First-principles data

Within LAK on r²SCAN geometries, an O atom (bonded to 3 In and 1 Ga; to 2 In and 1 Ga without the defect; 3.25 Å from the defect) at an O vacancy (charge +2; the missing O was bonded to 2 In and 1 Ga; nearest metals In at 2.6 Å, In at 2.6 Å, Zn at 2.8 Å, In at 2.9 Å and Ga at 3.1 Å) in amorphous phase of InGaZnO4 (270 K/ps quench) (remark: such values missed their lab check; a learned potential made the glass) is found to have a ¹⁷O quadrupolar coupling constant C_Q of 3.90 MHz. Within RPBE//rev-vdW-DF2, the reaction Ti(CH3CH(CH3)O)4* → Ti(CH3CH(CH3)O)3* + CH3CH(CH3)O* on Si-terminated C54-TiSi2(111) (remark: this method puts whole depositions too far uphill) is found to have a ΔE of reaction with adsorbates at infinite separation of -0.41 eV. H_i in a-Ga-Zn-O (Ga:Zn = 1:2) (site-averaged) was studied in HISS + transition-state theory with r²SCAN prefactors (remark: a learned potential made the glass; not checked against measurements), where its base-10 logarithm of the transition-state-theory rate (per second) of the lowest-barrier proton migration step to another O, q = +1, 100 °C equals 5.1, its base-10 logarithm of the transition-state-theory rate (per second) of the lowest-barrier proton migration step to another O, q = +1, 250 °C equals 7.4 and its base-10 logarithm of the transition-state-theory rate (per second) of the lowest-barrier proton migration step to another O, q = +1, 400 °C equals 8.7. Within scalar-relativistic LDA, an isolated pair of neutral K and Cr atoms (lowest electronic state found, relative to the separate atoms) (remark: not checked against measurements) is found to have an E_int at R = 0.2 Å of 8721.8 eV, an E_int at R = 0.25 Å of 5481.7 eV, an E_int at R = 0.3 Å of 3590.3 eV, an E_int at R = 0.35 Å of 2429.2 eV, an E_int at R = 0.4 Å of 1689.8 eV and an E_int at R = 0.45 Å of 1214.3 eV. An O atom (bonded to 2 Ga and 1 Zn at 1.79 to 1.93 Å) in amorphous gallium zinc oxide with an atomic Ga:Zn ratio of 5:1 (defect-free, melt-quenched sample 1) was studied in LAK on r²SCAN geometries (remark: such values missed their lab check; a learned potential made the glass), where its ¹⁷O quadrupolar coupling constant C_Q equals 4.16 MHz. the elementary step CH3CO* → CH3C* + O* on the Ru/Si-terminated (110) surface of RuSi in the CsCl structure type was studied in harmonic transition-state theory on optB88-vdW//rev-vdW-DF2 (remark: the same calculation in rev-vdW-DF2 missed its lab check on barriers), where its log10 k_fwd (s⁻¹) at 200 °C equals 0.6, its log10 k_fwd (s⁻¹) at 300 °C equals 2.5, its log10 k_fwd (s⁻¹) at 400 °C equals 3.9 and its lg(k_rev/s⁻¹) at 300 °C, site-normalised, unit coverages equals 1.1. Within transition-state theory on optB88-vdW//r²SCAN+rVV10 (no better than guessing on published processes), the initial uptake of HfCl4 after the inhibitor butylphosphonic acid (100 Pa; a layer with a one-molecule gap in each cell wherever it stays, which leaves SiOCH with none) on pristine Cu(111) against a methylated amorphous SiO2 model of SiOCH bearing 2.8 Si-CH3 and 1.4 OH groups per nm² (precursor pressure at the surface 10 Pa) (remark: r2SCAN+rVV10 missed its lab check on sticking probabilities; first steps on ideal surfaces, not a film's selectivity; one patch of a glass that a learned potential made; the slab may have a lower form; this approach missed its lab check on selectivity; uptake on Cu(111) is rough) is found to have an orders of magnitude by which uptake on Cu(111) is faster than on SiOCH at 150 °C of -10.2, an orders of magnitude by which uptake on Cu(111) is faster than on SiOCH at 250 °C of -8.7 and an orders of magnitude by which uptake on Cu(111) is faster than on SiOCH at 350 °C of -7.4. Within ωB97M-V/SMD//B3LYP-D4 with no outer waters, the aqueous conversion of [Fe(CH3S)(H2O)5]²⁺ (octahedral, sextet, ligand bound by 1 thiol S) to [Fe(CH3S)(H2O)4]²⁺ (square pyramidal, sextet, ligand bound by 1 thiol S) (balanced by liquid water; ligand, in any protonation state: methanethiolate) (remark: not checked against measurements; a ligand is largely a radical, so the oxidation state is only formal) is found to have a ΔG⦵ at 25 °C of 21.8 kJ/mol. An O atom (neighbours Zn at 2.01 Å (which has 4 O), In at 2.14 Å (5 O), In at 2.23 Å (5 O), In at 2.32 Å (6 O)) in amorphous oxide with a metal composition of In:Ga:Zn = 5:1:6 (defect-free, melt-quenched sample 4, broadened by 1 eV, energy scale aligned to the experimental peak of ZnO) was studied in LAK with a full core hole on r²SCAN geometries (remark: not checked against measurements; a learned potential made the glass), where its O K-edge absorption cross section at the 1st of 2 peaks equals 0.98 Mb and its X-ray absorption cross-section σ at the 2nd of 2 O K-edge peaks equals 0.98 Mb. Within DFT (r2SCAN), an O atom (bonded to 1 Ga and 3 Zn at 1.88 to 2.11 Å) in amorphous oxide with a metal composition of In:Ga:Zn = 1:3:2 (defect-free, melt-quenched sample 7) (remark: such values missed their lab check; a learned potential made the glass) is found to have a ¹⁷O quadrupolar coupling constant C_Q of -1.89 MHz and an asymmetry parameter of the nuclear quadrupole interaction of 0.19. Ti–O bond scission in TiF3-OTi(OH)3, a molecular model of TiO2, via acidic hydrolysis with H3O⁺ in water (3 additional explicit water molecules, 1 M etchant, hydrolysis) was studied in ωB97M-V/SMD//B3LYP-D4 (remark: this method missed its lab check; probably too high, as the hydronium must stay beside the bond; the metal has fewer neighbors than in many solids, so may react far more easily than its film; the metal may hold too few waters; ωB97M-V's barriers on metals are below measured ones; forms with a further bridge, which can be much lower, were left out), where its effective activation Gibbs energy at 25 °C (maximum rise above the lowest preceding minimum, reactants included) equals 57.4 kJ/mol and its log10(k_Eyring/s⁻¹) per bond at 25 °C with 1 mol/L etchant equals 2.7. Within r²SCAN-D4//PBE0-D3(BJ), the gas-phase reaction WF5(OH) → WF4(OH) + F is found to have a bond dissociation enthalpy, ΔH_298 of 494.9 kJ/mol.